DFT results

We ran r²SCAN on the silicon–scandium complex (Si(Hf)–Sc(Hf)) in baddeleyite-type HfO₂ (in the q = -1 charge state) and found that its Bader charge of O (one atom 1.2 Å from the defect's centre) is -1.48 e, its Bader charge of O (one atom 1.3 Å from the defect's centre) is -1.48 e, its Bader charge of O (one atom 2.5 Å from the defect's centre, the lower in value of 2 sorts there) is -1.50 e, its Bader charge of O (mean over 2 atoms 2.5 Å from the defect's centre, the higher in value of 2 sorts there) is -1.33 e, its Bader charge of O (one atom 2.9 Å from the defect's centre) is -1.35 e and its Bader charge of O (one atom 3.0 Å from the defect's centre) is -1.51 e.